[PBEsol] BeCo₃U₂ [P6₃/mmc]: ρ_calc = 14.30 g/cm3, decomposition energy ΔE_d (compound minus competing phases) = -10 meV atom⁻¹, DOS at E_F = 1.10 per eV per atom